Computed values

SrZnBiH (space group P3m1) was studied in GLLB-SC, where its average electron effective mass equals 0.04 m0.
Within mBJ, Mg2HgSe3 (space group Cc, No. 9) is found to have an average electron effective mass of 0.26 m0.
Within rVV10, a two-dimensional (2D) nanosheet of RhTeBr (space group C2/m, No. 12) (layer count 2) is found to have an average electron effective mass of 0.32 m0.
Within DFT (LDA), a two-dimensional (2D) nanosheet of SnAt2 (space group P6_3mc, No. 186) (1-layer-thick film) is found to have an average electron effective mass of 0.18 m0.
Within BEEF-vdW, ZrSe2I2 (space group P-1, No. 2) is found to have an average electron effective mass of 1.83 m0.
ordered PbS0.25Se0.25Te0.5 (space group C2/m, No. 12) was studied in DFT-r2SCAN (remark: doubtful), where its average electron effective mass equals 0.15 m0.
Ba4Bi2S (space group C2/m, No. 12) was studied in DFT-HSE06 (remark: doubtful), where its average electron effective mass equals 0.17 m0.
Within DFT-HSE06, ordered MgPbTe0.25S0.75Se (space group P1, No. 1) is found to have an average electron effective mass of 0.42 m0.
Within DFT-HSE06, AlPTe2Se2 (space group P1, No. 1) is found to have an average electron effective mass of 0.57 m0.
Within r²SCAN+D3(BJ), a two-dimensional (2D) nanosheet of InSb3S6 (space group Cmc2_1, No. 36) (layer count 2) is found to have an average electron effective mass of 0.33 m0.
SnGeSe2S (space group P21) was studied in rev-vdW-DF2, where its average electron effective mass equals 0.63 m0.
A two-dimensional (2D) nanosheet of ordered W0.4Mo0.6S1.8Se0.2 (space group Cm, No. 8) (layer count 2) was studied in DFT (LDA), where its average electron effective mass equals 0.42 m0.
Ti3FeRu5Si3 (space group Imm2, No. 44) was studied in HISS+SOC (remark: doubtful), where its average electron effective mass equals 0.41 m0.
Within WC, Cs2SCl4Br2 (space group I4/mmm, No. 139) is found to have an average electron effective mass of 0.70 m0.
Within vdW-DF2, CaSnSeS (space group I-4m2) is found to have an average electron effective mass of 0.11 m0.
Within DFT (LDA), a two-dimensional (2D) nanosheet of CrS2 (chromium disulfide) (space group R3m, No. 160) (layer count 2) is found to have an average electron effective mass of 0.88 m0.